Calculated properties

SiBr2I* dissociation to SiBrI* and Br* on Mo/Si-terminated t-MoSi2(110) by rev-vdW-DF2 (remark: this method missed its lab check) => activation energy from the adsorbed reactant 0.07 eV
gas-phase dissociation MoCl5(thf)⁺ → MoCl4(thf) + Cl⁺, thf: tetrahydrofuran by ωB97M-V//ωB97X-D3(BJ) (remark: not checked against measurements; far from the other functionals) => D(0 K) 5.80 eV
zinc blende AlAs, Mn replacing Al, most favourable atomic arrangement for each defect charge by DD-r²SCAN (remark: not checked against measurements) => E(0/−) - E_VBM 0.48 eV, linear pressure coefficient of ε(0/-1) − E_VBM 11 meV/GPa, pressure coefficient of the (0/-1) transition level relative to the conduction band, as depth below the CBM -30 meV/GPa
amorphous In-Ga-Zn oxide (In:Ga:Zn = 2:1:2), O atom (bonded to 2 In and 1 Ga at 1.83 to 2.22 Å), defect-free, quenched sample 5 by LAK on r²SCAN geometries (remark: such values missed their lab check; a learned potential made the glass) => nuclear quadrupole coupling constant C_Q of ¹⁷O 4.50 MHz
ZrSi2 [#63], Ni replacing Zr by DFT (r2SCAN) (remark: not checked against measurements) => heat of solution of nickel (references: bulk Ni and bulk Zr) 2.88 eV
bare Ir(111) surface, Cl atom (in a molecule with no bond to the surface; bonded to Si; one of 6 alike) of intact adsorbed Si2Cl6, surface coverage 0.98 nm⁻² by PBEsol ΔSCF on r²SCAN+rVV10 geometries (remark: its lab check passed, but had no case like this; at best metastable, as a reacted form is lower) => Cl 2p3/2 BE (vs. E_F, one-point calibration to experiment) 199.68 eV
amorphous In2O3, O atom (bonded to 3 In; 2.89 Å from the defect) at interstitial H (charge -1; as a hydroxyl; nearest metals In at 2.6 Å, In at 2.7 Å, In at 2.7 Å, In at 2.9 Å and In at 3.5 Å) by DFT (r2SCAN) (remark: not checked against measurements; a learned potential made the glass; it may ionize in a larger cell; metals trap two of the electrons, and in HSE06 such forms are almost never as stable as charge +1; includes a lasting rearrangement of the glass; without the cell's charged background, about 0.2 eV higher per unit of positive charge; with the core hole its sign may differ) => initial-state chemical shift of the O 1s binding energy from its mean in the defect-free film -0.48 eV, initial-state oxygen 1s core-electron binding energy minus that of the same atom without the defect 0.04 eV
beta-Ga2O3 [C2/m], Be on Ga's site next to Fe on Ga's site, in its lowest form at each charge by hybrid DFT (HSE06) (remark: not checked against measurements) => relaxation volume at charge +1, Fermi level at the top of the valence band -8.6 Å3, ΔV_rel (q = +1, E_F = E_C) -1.2 Å3
gas-phase protolysis TaH3Cp2 + HCl → TaH3CpCl + CpH by ωB97X-D3(BJ) => reaction entropy change ΔS at 298 K and a pressure of 1 bar 57.5 J/(mol K), reaction zero-point energy change ΔE_ZPE 3.0 kJ/mol
amorphous InZnO_x (In/Zn = 2/1), O atom (bonded to 3 In and 1 Zn at 2.11 to 2.16 Å), melt-quench model no. 3, without defects by r²SCAN with semicore states (remark: such values missed their lab check; a learned potential made the glass) => nuclear quadrupole coupling constant C_Q of ¹⁷O -2.26 MHz
hydroxylated anatase TiO2(001), with 4.7 terminal OH per nm², reaction O-H* + Ti(OMe)4 → O-Ti(OMe)3* + MeOH (first ligand exchange), 1.28 nm² cell by RPBE//r²SCAN+rVV10 (remark: not checked against measurements) => precursor-state adsorption energy before reaction (negative = bound) 0.43 eV, E(separated products) − E(separated reactants) 0.18 eV, energy change from the separated reactants to the separated products, at the energetically preferred site found 0.17 eV, E_rxn with the gaseous product still adsorbed, relative to the separated reactants 0.79 eV, energy of desorption of the gaseous product -0.61 eV
B1 MgO, Ga replacing Mg paired with Li replacing Mg, charge -1, spin 1/2, about C2v symmetry, nucleus: Mg with 6 O at 2.05 to 2.11 Å, 4.23 Å from the atom with the most spin, mean of 2 alike by DD-PBE0 on HSE06 geometries (remark: this charge is never the stable one) => ²⁵Mg quadrupolar coupling constant C_Q -2.22 MHz, net spin within the atom's Voronoi cell 0.009 electrons
ZrHfO4 [#7], W replacing Hf paired with Y replacing Zr, chemically ordered alloy, most stable configuration at every charge state by DD-r²SCAN (remark: the supercell may bias an open shell's anisotropy; not checked against measurements) => algebraically smallest eigenvalue of P_ij, the elastic dipole tensor, in the -1 charge state with E_F at the valence-band edge (positive if the crystal expands) 2.0 eV, elastic dipole P_mid (intermediate eigenvalue, positive for outward expansion of the crystal), charge -1, E_F = VBM 6.7 eV, largest elastic dipole eigenvalue at charge -1, Fermi energy at the valence-band maximum (positive if the lattice expands) 10.4 eV
α-cristobalite SiO2(101) terminated by 4.9 non-geminal single silanol groups per nm², reaction O-SiHCl2* + O3 → O-SiCl2(OOOH)* (oxidant's insertion; following O-H* + SiHCl3 → O-SiHCl2* + HCl; the grafted Si is bonded to one O of the surface), 1.63 nm² surface cell by r²SCAN+rVV10 => QTAIM (Bader) charge of the reacting Si atom at the transition state 2.90 e, QTAIM (Bader) charge of the reacting H atom at the transition state -0.20 e
amorphous In-Ga-Zn oxide (In:Ga:Zn = 1:3:2), Ga atom (bonded to 4 O at 1.85 to 1.87 Å), defect-free, quenched sample 8 by LAK on r²SCAN geometries (remark: such values missed their lab check; a learned potential made the glass) => NQCC C_Q for Ga-71 -10.9 MHz
lone Ni adatom on 3% biaxially compressed Al(111) by r²SCAN+rVV10 => energy change upon incorporation by exchange with a surface atom -1.233 eV
F-43m AlP host with selenium incorporated at 3.12% of the phosphorus lattice positions (7.6×10²⁰ cm⁻³), neutral dopants in a periodic supercell, undoped r2SCAN lattice parameters, without SOC by LAK on r²SCAN geometries (remark: not checked against measurements) => theoretical E_C − E_V of the undoped host 2.399 eV
SiC [#216], Ti_Si substitutional defect at a 90° Shockley partial with Si core, Burgers vector 1/6⟨112⟩, line along ⟨110⟩, glide plane (111), core structure: glide set, with the double-period reconstruction, one defect per 12.3 Å of line by DFT (r2SCAN) => Ti nearest-neighbour distance at the dislocation core (q = 0) 2.02 Å, Löwdin charge on Ti at the dislocation core in charge state 0 1.19 e, core-centre distance of the minimum-energy site, charge 0 1.9 Å, excess Voronoi volume of its most stable site in the clean dislocation core, for charge state 0 9.2 %
osmium–mercury neutral-atom pair in isolation, zero of energy at infinitely separated atoms, lowest electronic state obtained by scalar-relativistic CCSD(T) (remark: not checked against measurements) => V(r = 0.45 Å) 7975.0 eV, V(r = 1 Å) 342.6 eV, V(r = 1.1 Å) 216.7 eV
gas-phase ligand-exchange reaction RuOF4 + SiH2Cl2 → RuH(O)F3 + SiHCl2F by transition-state theory with Eckart tunneling on r²SCAN-D4//ωB97X-D3(BJ) (remark: not checked against measurements) => log₁₀ of the rate coefficient in cm³ molecule⁻¹ s⁻¹ at 100 °C in the high-pressure limit -20.3, log₁₀ of the rate coefficient in cm³ molecule⁻¹ s⁻¹ at 200 °C in the high-pressure limit -19.2, log₁₀ of the rate coefficient in cm³ molecule⁻¹ s⁻¹ at 300 °C in the high-pressure limit -18.4, log₁₀ of the rate coefficient in cm³ molecule⁻¹ s⁻¹ at 400 °C in the high-pressure limit -17.8
the aqueous cleavage of the Si-Si bond of Si(SiH3)(OH)2-SiH3 (a cluster model of silicon) by HF2⁻, no further explicit waters, etchant at 1 mol/L, associative path by ωB97M-V/SMD//B3LYP-D4 (remark: this method missed its lab check; with so few waters the barrier may be far off) => largest free energy barrier at 25 °C measured from the reactants or any preceding minimum 33.4 kJ/mol, base-10 logarithm of the per-bond Eyring rate in s⁻¹ at 25 °C and an etchant concentration of 1 mol L⁻¹ 6.9, Eyring log(k_2/M⁻¹ s⁻¹) per bond at 25 °C and infinite dilution 7.7
Cl_O in amorphous In-Ga-Zn-O (In:Ga:Zn = 1:1:4), on a threefold-coordinated O site with Ga (1.85, 1.85 Å) and Zn (1.92 Å) neighbors in the pristine host by HISS (remark: a learned potential made the glass; not checked against measurements; one site in one model) => Fermi level, counted upwards from the conduction band minimum, at which the ion takes two electrons and parts into a neutral O vacancy and a distant ion (charge +1) -0.02 eV
wurtzite GaN, Ca replacing Ga, charge 0, spin 1/2, about Cs symmetry, nucleus: Ga with 4 N at 1.94 to 1.96 Å, 3.4 Å from the atom with the most spin, mean of 2 alike by PBEsol on HSE06 geometries (remark: the sign means little, as η is near 1) => ⁶⁹Ga nuclear quadrupole coupling eQV_zz/h -4.06 MHz
three-C-backbonded Si dangling bond plus CH3 near the interface between SiO2 and the polar faces of 4H-SiC, interface 1 (SiO2 on the silicon face, (0001), of 4H-SiC), 0.8 Å into the 4H-SiC by HISS (remark: one site in one model; the site was built around H, so may be tight; a lower structure may be missing; its depth differs with its charge; not checked against measurements) => passivation reaction energy (negative if exothermic) exchanging atoms with graphite and H2 molecules (Fermi level at mid-gap of 4H-SiC) -0.51 eV, ΔE_r of passivation by CH4 releasing 1/2 H2 (ΔE_r < 0 exothermic), E_F = midgap of 4H-SiC 0.95 eV
adsorbed S atom on CoSi2(110) with mixed Co–Si termination, most favorable site, 1.2 S atoms nm⁻² by r²SCAN+rVV10 on rescaled rev-vdW-DF2 geometries (remark: the same calculation in rev-vdW-DF2 missed its lab check on pure metals) => sulfur chemisorption energy (gas reference: H2S minus H2, exothermic negative) -1.34 eV
thermal ALD of ZrAl3 on Al-terminated D023-ZrAl3(110) from ZrCpCl3, then AlI3, then H2, doses: 10 Pa for 2 s then 100 Pa for 10 s then 100 Pa for 10 s, with 5 s purges by a mean-field microkinetic model on RPBE//rev-vdW-DF2 (worse than guessing on published processes) (remark: this model missed its lab check; the model has no sink for the precursor's carbon, so any that stays limits growth; saturation is unsure, as dense layers rebuild the surface; etching, with solid C favoured; that may be false, as this functional puts deposition too far uphill; the amount may depend on the film's assumed reach) => net number of Al atoms deposited per unit area per cycle at 300 °C -11 atoms/nm², net number of Zr atoms deposited per unit area per cycle at 300 °C -3.8 atoms/nm², net number of Al atoms deposited per unit area per cycle at 400 °C -11 atoms/nm², net number of Zr atoms deposited per unit area per cycle at 400 °C -3.8 atoms/nm²
heavily Bi-doped diamond (Fd-3m, doping concentration 1.4 × 10²¹ cm⁻³, 0.781% of C lattice sites), neutral dopants in a periodic supercell, undoped r2SCAN lattice parameters, without SOC by TASK on r²SCAN geometries (remark: not checked against measurements; its carriers are neither clearly free nor bound) => theoretical doped-minus-undoped band gap difference using the host-like band edges -0.289 eV
amorphous InGaZnO_x (In/Ga/Zn molar ratio 5/1/3), In atom (bonded to 5 O and 1 H; to 5 O without the defect; 2.34 Å from the defect) at an O vacancy with one H 2.4 Å away (charge -1; as H on metal; the missing O was bonded to 2 In, 1 Ga and 1 Zn; the metals nearest to the vacant site are In at 1.5 Å, In at 1.8 Å, Zn at 2.6 Å, Ga at 2.9 Å and Zn at 3.7 Å) by DFT (r2SCAN) (remark: not checked against measurements; a learned potential made the glass; it may ionize in a larger cell; metals trap two of the electrons, and in HSE06 such forms are almost never as stable as charge +1; without the cell's charged background, about 0.2 eV higher per unit of positive charge; with the core hole its sign may differ) => initial-state chemical shift of the In 1s binding energy from its mean in the defect-free film 0.07 eV, initial-state indium 1s core-electron binding energy minus that of the same atom without the defect -0.12 eV
NbSi2 [#180], P at an interstitial site, lowest-energy site, P coordinated by 4 Si and 4 Nb, P from PH3 with H2 as by-product by PBEsol on rescaled r²SCAN geometries (remark: not checked against measurements) => solution energy without ZPE correction 2.89 eV, ZPE-corrected solution energy (ZPE from r2SCAN) 2.72 eV
BN [#194], layered hexagonal form, [10-10] tension, lateral stresses zero by optB88-vdW => true stress σ at a tensile strain of 15% 82.6 GPa, true stress σ at a tensile strain of 17.5% 85.0 GPa, true stress σ at a tensile strain of 20% 83.4 GPa, true stress σ at a tensile strain of 22.5% 76.1 GPa
wurtzite ZnO with Be on 25% of the cation sites, (0001) film at +3% biaxial strain, one quasi-random Zn36Be12O48 cell, uniform polarization reversal through the layered hexagonal structure by DFT (PBEsol) (remark: the same calculation in r2SCAN+rVV10 missed its lab check; real films switch at far lower fields) => E_c,int from the path's maximum slope, forward direction 22.2 MV/cm, backward-switching intrinsic E_c, from the steepest gradient of the energy–polarization path 23.7 MV/cm
wurtzite ZnO, Cu replacing Zn paired with S replacing O, charge 0, spin 1/2, about Cs symmetry, nucleus: S with 1 Cu at 2.22 Å and 3 Zn at 2.25 to 2.26 Å, part of the defect, 2.22 Å from the atom with the most spin by r²SCAN on HSE06 geometries => C_Q(³³S) -8.53 MHz, net spin within the atom's Voronoi cell 0.150 electrons